Simulation summary

crystal; space group; system; theory; remark; result; observed
AuCu5; P-62m; (10-10) surface, 7.8 Å film; GGA-PBEsol; -; surface energy γ 1.7 J/m²; -
ZrNi2Si2; I4/mmm; Sn substituting for Si, 1 in 10; r2SCAN+rVV10+SOC; -; electronic density of states near the Fermi level (within about 0.4 eV) 0.570 states/eV per atom; -
Co2ZnAl3; P4/mmm; (110) surface, 8.1 Å film; r²SCAN; -; magnetization M 0.3 Bohr magnetons per atom; -
Hf3Co; Cmcm; Rh substituting for Co, 16.7% Rh; HSE; -; electronic density of states near the Fermi level (within about 0.4 eV) 0.810 states/eV per atom; -
TaNb2Ru5; Pbam; (100) surface, 10.8 Å film; GGA-PBEsol; -; E_vac − EF 4.3 eV; -
orthorhombic WPt; Amm2; neutral Pt antisite on the W site (Pt_W) (next to 8 Pt and 4 W), calculated in a cell of 36 atoms; HSE; -; electronic density of states near the Fermi level (within about 0.4 eV) 0.489 states/eV per atom; -
trigonal SrRu2O6; P-31m; F substituting for O (F_O), 1 of 18 replaced; rev-vdW-DF2; doubtful: it includes the strain energy of another functional's geometry; substitution energy -0.7 eV; -
trigonal BeCdSSe(11-20) slab; P3m1; slab thickness = 5.7 Å; HISS; doubtful: it includes the strain energy of another functional's geometry; surface energy γ 0.1 J/m²; -
monoclinic ZrTeS4; P2/m; -; r2SCAN+D3(BJ); -; average volume per atom 24 A^3/atom; -
ZnSnAsSb; I212121; -; GGA-PBEsol; -; enthalpy of formation -0.1 eV/atom; -
monoclinic TiSn4S8Se2; C2/m; 2D sheet, 2-layer-thick film; r2SCAN+D3(BJ); -; electron affinity (EA) 5.8 eV; -
orthorhombic CoGa2Al6(0 0 1) slab; Immm; slab thickness = 12.4 Å; HSE; -; electronic density of states near the Fermi level (within about 0.2 eV) 0.287 states/eV per atom; -
trigonal SrSn2; P-3m1; Zn substituting for Sn (Zn_Sn), 1 of 18 replaced; GGA-PBEsol; -; electronic density of states near the Fermi level (within about 0.4 eV) 0.192 states/eV per atom; -
orthorhombic Ag3Sn; Imm2; -; GGA-PBEsol; -; enthalpy of formation 0.0 eV/atom; Ag3Sn (Pmmn): formation enthalpy -16.8 kJ/mol, or -0.0435 eV/atom (298 K)
Bi3Te2S; P-3m1; Au substituting for Bi (next to 3 S), 1 in 18; OFR2; doubtful: it includes the strain energy of another functional's geometry; substitution energy 1.5 eV; -
TiCu3Al2; P63/mmc; (10-10) surface, 7.1 Å film; SG4; -; E_vac − EF 4.3 eV; -